Compound  Space group  Case  Method  Remark  Result
pristine (0001) facet of Re  -  ordered monolayer of the carboxylic acid C13H26O2 (R-COOH → RCOO* + ½ H2, R = dodecyl), 3.81 molecules per nm², 1 per cell  rev-vdW-DF2  -  gauche defect count of the molecular tails 0 per cell; average number of molecule–surface bonds 2 per molecule; mean O_ads–Re_surf bond length 2.15 Å
the reaction Al(CH3CH(CH2)CH3)(Cp)* → Al(Cp)* + CH3CH(CH2)CH3* on Al/Ru-terminated RuAl(110)  -  -  r2SCAN+rVV10//rev-vdW-DF2  this method puts whole depositions too far uphill; an adsorbate's ring lies on the surface, and has nearly left its metal; the slab's lower magnetic state isn't used  reaction energy for separately adsorbed reactants and products 0.00 eV
the reaction Al(C2H5)2(EtCp)* → Al(C2H5)2* + (EtCp)* on Al/Co-terminated CoAl(110)  -  -  harmonic transition-state theory on optB88-vdW//rev-vdW-DF2  the same calculation in rev-vdW-DF2 missed its lab check on barriers; an adsorbate's ring lies on the surface, and has nearly left its metal  log10(k_1/s⁻¹), forward step, T = 200 °C 8.9; log10(k_1/s⁻¹), forward step, T = 300 °C 9.9; log10(k_1/s⁻¹), forward step, T = 400 °C 10.6
non-crystalline Ga-Zn oxide of metal composition Ga:Zn = 2:1  -  O atom (bonded to 2 Ga and 1 Zn; 3.33 Å from the defect) at an O vacancy holding one H (charge -1; as H on metal; the missing O was bonded to 2 Ga and 1 Zn; nearest metals Ga at 1.4 Å, Zn at 1.8 Å, Ga at 2.2 Å, Ga at 3.1 Å and Ga at 3.2 Å)  DFT (r2SCAN)  such values missed their lab check; a learned potential made the glass; metals trap two of the electrons  ¹⁷O C_Q 5.44 MHz; quadrupolar asymmetry parameter η_Q 0.63
hexagonal titanium diboride  P6/mmm  vacancy-assisted Ge migration, on Ti's site, paired with a vacancy of Ti  DFT (r2SCAN)  -  q_Bader(Ge) at the transition state 0.47 e; Ge magnetic moment at the saddle point 0 Bohr magnetons; relaxation volume ΔV_rel at the transition state 7.8 Å³; shortest Ge–B separation in the transition-state geometry 2.19 Å; shortest Ge–Ti separation in the transition-state geometry 2.41 Å
Ge–H bond of GeH2(GeH3)–H, a germanium cluster model, cleaved by HF2⁻ with NH4⁺ in water  -  3 further explicit waters, etchant at 1 mol/L, its parts already together, direct path with no adduct  ωB97M-V/SMD//B3LYP-D4  this method missed its lab check; the change with temperature is unreliable; ωB97M-V's barriers for Ge and SiGe are far above those from measured etch rates  Δ‡G at 80 °C (greatest increase from the reactants or any preceding local minimum) 136.0 kJ/mol; log10 of the reaction rate per bond in 1/s from the Eyring equation at 80 °C with the preassociated etchant complex at 1 M -7.3
orthorhombic hafnium(IV) oxide  Pca21  Zr substitutional on Hf complexed with the O self-interstitial (Zr_Hf–O_i), charge +1, spin 1/2, about C1 symmetry, nucleus: O with 1 O at 1.31 Å, 1 Hf at 2.14 Å and 1 Zr at 2.20 Å, part of the defect and with the most spin  PBEsol on HSE06 geometries  this charge is never the stable one; the electron may be partly the host's own; the sign means little, as η is near 1  e²qQ/h for ¹⁷O -13.0 MHz
W on Ga's site near the interface of amorphous Al2O3 on amorphous InGa3Zn2O8  -  6.4 Å into the amorphous InGa3Zn2O8 from interface 1  DFT (r2SCAN)  one site in one model; shallow levels aren't counted; includes a wider rearrangement of the stack  thermodynamically stable charge state for all Fermi levels in the gap of amorphous InGa3Zn2O8 3 e
Σ11 (332)[1-10] symmetric tilt grain boundary in rock-salt HfN  -  -  PBEsol+SOC + Landauer transport  the same calculation in r2SCAN missed its lab check on pure metals' clean boundaries; may depend on the cell's size  ASR (area-specific resistance) 1.73 fΩ m²; ⟨R⟩, average electron reflection probability 66.8 %; Landauer–Büttiker conductance per unit area 0.3860 ×10¹⁵ S/m²
Os + Ir system (two neutral atoms in free space)  -  lowest electronic state found, relative to the separate atoms  scalar-relativistic CCSD(T)  not checked against measurements; lacks spin-orbit coupling, which matters here  pair interaction energy at an interatomic distance of 1.8 Å 0.489 eV
aqueous cleavage of the Si-O bond of Si(CH=CH2)(CH3)2-OSiH3 (a cluster model of a silylated oxide or low-k film) by HF2⁻  -  3 further explicit waters, etchant at 1 mol/L, associative path  PBE0-D3(BJ)/SMD//B3LYP-D4  this method missed its lab check  G_rel of the reactant complex (RC) at 25 °C, with the infinitely separated reactants set to zero 27.6 kJ/mol; free energy of TS1 with respect to the isolated reactants at 25 °C (Si–F formation with 2 H transfers) 84.0 kJ/mol; ΔG_IM relative to the sum of the isolated reactants (adduct intermediate, T = 25 °C) 75.7 kJ/mol; ΔG‡ of the second TS (Si–O scission with H transfer, 25 °C) measured from the separated reactants 78.8 kJ/mol; product-complex free energy at 25 °C, referenced to the free reactants 29.3 kJ/mol
SiH3Cl on EtCp-covered Ni/Si-terminated NiSi(111) (1.9 EtCp per nm²)  -  1.54 nm² cell  rev-vdW-DF2  an adsorbed state may be short-lived  nearest-neighbour Si_ads–Ni_surf distance 2.35 Å; minimum Si-Si bond length between adsorbate and surface 2.67 Å; nearest-neighbour H_ads–Ni_surf distance 1.52 Å; d_max(Si-H) within the adsorbate 1.81 Å; length of the Si–Cl bond in the adsorbed state 2.16 Å
reaction Mo(C6H6)2* → Mo(cyclo[CCHCHCHCHCH])(C6H6)* + H* on Mo(321) precovered with 1.2 C6H6 per nm²  -  1.67 nm² cell  harmonic transition-state theory on rev-vdW-DF2  this method missed its lab check on clean surfaces' barriers; DFT didn't follow the whole path; may be too fast, as any rise to the separated fragments isn't counted  log10 of the reactive sticking coefficient at 300 °C, neglecting site blocking by the layer 0.0
reaction Ni(Me-amd)2* + H* → Ni(Me-amd)* + HMe-amd* on Al-terminated Ni2Al3(10-11)  -  HMe-amd: N,N'-dimethylacetamidine, Me-amd: N,N'-dimethylacetamidinate  rev-vdW-DF2  the saddle is only one stage's, and another may be higher; a lower path, on which other bonds change too, may exist; the barrier may be far too high, as the path may not begin at the reactant's lowest pose; DFT didn't follow the whole path  d_TS(Ni-N), breaking bond 1.99 Å; forming N-H bond distance at the TS 1.53 Å; TS imaginary mode frequency with a frozen slab (absolute value) 1159 cm⁻¹; q_ads(TS), net Bader charge -4.13 e; ZPVE correction to the forward barrier height -0.06 eV
cubic AlMo3  Pm-3n  Sb substitutional on Mo (SbMo), rich limits set by the pure elements or spontaneous vacancies, ignoring other compounds  RPBE on r2SCAN geometries  not checked against measurements  solution energy of Sb under Mo-rich conditions, relative to bulk Sb 2.47 eV; solution energy of Sb under Al-rich conditions, relative to bulk Sb 2.16 eV
amorphous In-Ga-Zn oxide (In:Ga:Zn = 5:1:6)  -  O atom (of a hydroxyl; neighbours In at 2.24 Å (which has 6 O), In at 2.28 Å (6 O), In at 2.34 Å (6 O); H at 0.996 Å; 1.0 Å from the defect) at interstitial H (charge +1; as a hydroxyl; nearest metals Zn at 2.4 Å, In at 2.5 Å, In at 2.6 Å, In at 2.7 Å and In at 3.0 Å), 1 eV broadening, energy scale calibrated to ZnO's measured peak  r2SCAN with half a core hole  such values missed their lab check; a learned potential made the glass; the structure isn't a minimum in HSE06  oxygen K-edge XAS onset (0.25 Mb cross-section threshold) 533.18 eV; O K-edge XAS intensity-weighted average energy (IWAE, 528–548 eV) 539.83 eV; O K-edge NEXAFS peak position (1st of 2) 535.1 eV; energy of the 2nd of 2 peaks in the O K-edge XANES 540.4 eV
wurtzite AlN  P63mc  interstitial As, neutral, 1 unpaired electron, 1e20 defects/cm³, averaged over directions  PBEsol (partly with r2SCAN force constants) + T-matrix and Boltzmann transport  the same calculation in r2SCAN missed its lab check; leaves out scattering by the defect's spin or reorientation  lattice thermal conductivity at 300 K with a boundary scattering length of 20 nm 23.2 W/mK; lattice thermal conductivity at 300 K with a boundary scattering length of 100 nm 40.8 W/mK; lattice thermal conductivity at 300 K with a boundary scattering length of 1000 nm 58.0 W/mK
Ru_i in amorphous CaMgSi2O6  -  charge 0, mean over cells' lowest sites  DD-PBE0 on r2SCAN geometries  not checked against measurements; a learned potential made the glass  E_sol (ref. free Ru atom) -1.36 eV
nitrogen on the oxygen site near the interface of SiO2 on polar-face GaN  -  1.2 Å into the amorphous SiO2 from interface 2, the N face, (000-1), of GaN against SiO2, at a site bonded to 2 Si  hybrid DFT (HSE06)  one site in one model; one charge is only metastable; includes a wider rearrangement of the stack; not converged with the cell's size; this method missed its lab check  trap energy E_T − E_V for the +3/+2 transition, with respect to the GaN valence band -0.67 eV; E_CBM(GaN) − ε(+3/+2) 3.88 eV; thermodynamic charge-state transition energy (+3/+2) measured from the valence band top of amorphous SiO2 0.38 eV; trap depth below the conduction band of amorphous SiO2, +3/+2 transition 7.09 eV
reaction Ir(C2H4)2(acac)* → Ir(C2H4)2* + acac* on Ir(211) precovered with 1.6 acac per nm²  -  1.82 nm² cell, acac: acetylacetonate  optB88-vdW//rev-vdW-DF2  the same calculation in rev-vdW-DF2 missed its lab check on clean surfaces' barriers; the layer has a lower arrangement that the search missed; the layer rearranges into a higher form than its reference, and a lower one may exist; the search may have missed a lower arrangement of the layer; DFT didn't follow the whole path  activation energy from the adsorbed reactant 0.38 eV; transition-state energy referenced to the vapor-phase reactant -2.22 eV; transition-state destabilization relative to the clean surface, both energies referenced to the gas (positive = less stable) 0.95 eV
zinc-blende GaP  F-43m  Zn migration by the interstitial mechanism, path: the lowest for long-range travel, charge 0  DFT (r2SCAN)  a rival form or path lies close; not checked against measurements  E_m(ΔV/V_0 = -1.5%, hydrostatic strain) 1.079 eV; E_m(ΔV/V_0 = +1.5%, hydrostatic strain) 1.095 eV; lowest migration barrier over all orientations under -2% biaxial strain in the (001) plane 0.947 eV; lowest migration barrier over all orientations under +2% biaxial strain in the (001) plane 1.018 eV; E_m under [110] uniaxial stress at -1% strain (most favourable orientation) 1.046 eV; E_m under [110] uniaxial stress at +1% strain (most favourable orientation) 1.074 eV
one Se atom on free-standing graphene with a divacancy rebuilt as three pentagons and three heptagons  -  -  transition-state theory on rev-vdW-DF2 on r2SCAN+rVV10 geometries  not checked against measurements; bonds of the sheet break open; the atom probably desorbs more easily than it passes; rough, by a factor of ten or more; no tunnelling  decadic logarithm of the rate coefficient in s⁻¹ for surmounting the through-sheet barrier from the landing site at 25 °C -69.9; decadic logarithm of the rate coefficient in s⁻¹ for surmounting the through-sheet barrier from the landing site at 400 °C -24.6
gaseous SnCl4(NHMe2)  -  name: tetrachloro(dimethylamine)tin  G0W0@ωB97X-D3(BJ)//ωB97X-D3(BJ)  not checked against measurements  binding energy of the occupied level numbered 8 from the HOMO, degenerate sets counted once 14.5 eV; binding energy of the occupied level numbered 9 from the HOMO, degenerate sets counted once 14.9 eV; binding energy of the occupied level numbered 10 from the HOMO, degenerate sets counted once 15.3 eV; binding energy of the occupied level numbered 11 from the HOMO, degenerate sets counted once 16.4 eV; binding energy of the occupied level numbered 12 from the HOMO, degenerate sets counted once 16.6 eV; binding energy of the occupied level numbered 13 from the HOMO, degenerate sets counted once 17.7 eV
β-phase Si3N4 (0001) surface with areal densities of 6.0 OH/nm² and 6.0 NH/nm²  -  band of the antisymmetric Hf-Cl stretch of Cl bonded to Hf (2 modes per cell) at the reacting site after the step O-H* + HfCl4 → O-HfCl3* + HCl, 1.5 nm² cell  rev-vdW-DF2  the product may have lower forms  avg. bond length (stretching bonds) 2.320 Å
decomposition of adsorbed Mo(cyclo[CCHCHCHCHCH]) to an adsorbed molybdenum atom and adsorbed cyclo[CCHCHCHCHCH] on the silicon-terminated (110) surface of Mo5Si3  -  -  optB88-vdW//rev-vdW-DF2  the same calculation in rev-vdW-DF2 missed its lab check; DFT didn't follow the whole path; the saddle is mainly another motion than the bond's breaking  activation energy from the adsorbed reactant 2.06 eV
reaction Ni(EtCp)2(g) + H2(g) + 2 SiH4(g) → NiSi2(s) + 7 C2H4(g)  -  -  ωB97M(2) with measured sublimation enthalpies and rev-vdW-DF2's formation energy of the solid  the same calculation in ωB97M-V missed its lab check  enthalpy change of the reaction at 298 K 1.08 eV
non-crystalline In-Zn oxide of metal composition In:Zn = 5:1  -  In atom (bonded to 7 O; 3.60 Å from the defect) at an O vacancy (charge 0; the missing O was bonded to 1 In and 2 Zn; nearest metals Zn at 1.6 Å, Zn at 1.6 Å, In at 1.8 Å, In at 3.1 Å and In at 3.6 Å)  DFT (r2SCAN)  such values missed their lab check, which had only other elements; a learned potential made the glass  ¹¹⁵In C_Q -259 MHz; quadrupolar asymmetry parameter η_Q 0.29
wurtzite AlN alloyed with Y at 16.7% of cation sites, where Y-containing and Y-free basal cation planes alternate  -  stress-free, Al40Y8N48 cell  HSE06 on r2SCAN+rVV10 geometries  this method missed its lab check  theoretical band gap (counting any defect levels) 4.26 eV
reaction Rh(C2H4)2(Cp)* → Rh(C2H4)(Cp)* + C2H4* on Rh(211) precovered with 11.2 H per nm²  -  1.78 nm² cell  harmonic transition-state theory on RPBE//rev-vdW-DF2  an adsorbate's ring lies on the surface, and has nearly left its metal; an adsorbed state may be short-lived; may be too fast, as any rise to the separated fragments isn't counted; further bonds break past the saddle; the reactant is unbound in this method, so this means little  log10(k_1/s⁻¹), forward step, T = 200 °C 12.8; log10(k_1/s⁻¹), forward step, T = 300 °C 12.8; log10(k_1/s⁻¹), forward step, T = 400 °C 12.8
distorted cubic TaN(100) without adsorbates  -  Cl atom (bonded to Mo, and to Ta of the surface; Cl-Mo 2.52 Å, Cl-surface Ta 2.46 Å; one of 2 alike) of intact adsorbed MoCl5, coverage 0.65 per nm²  RPBE ΔSCF on r2SCAN+rVV10 geometries  its lab check passed, but had no case like this; the thin slab distorts; the surface is metastable, as it has a lower form; may be in another magnetic state; the slab is probably too thin, so it may be 0.4 eV off  E_B(Cl 2p3/2) (E_F = 0, calibrated to one experimental line) 199.05 eV
cubic zinc-blende ZnO with Sn substituted on 4.17% of the cation sites and 4.17% of the cation sites left vacant for charge compensation  -  stress-free, one quasi-random Zn44Sn2O48 cell  DFT (LDA)  not checked against measurements  a-axis lattice parameter 4.504 Å
amorphous In-Ga oxide (In:Ga = 3:1)  -  Ga atom (neighbours O at 1.82, 1.82 and 1.95 Å; nearest metal In at 3.05 Å; 1.74 Å from the defect) with the most spin in its sphere at an O vacancy (charge +1; the missing O was bonded to 2 In and 1 Ga; nearest metals Ga at 1.7 Å, In at 2.3 Å, In at 2.4 Å, In at 3.1 Å and Ga at 3.5 Å)  LAK on r2SCAN geometries  not checked against measurements; a learned potential made the glass; the isotropic part lacks core polarization; this form is never the stable one in HSE06  ⁶⁹Ga isotropic hyperfine coupling constant 1808 MHz; smallest-magnitude principal component of the ⁶⁹Ga HFC tensor 1734 MHz; intermediate-magnitude ⁶⁹Ga A-tensor principal component 1736 MHz; largest-magnitude principal value of the ⁶⁹Ga hyperfine tensor 1954 MHz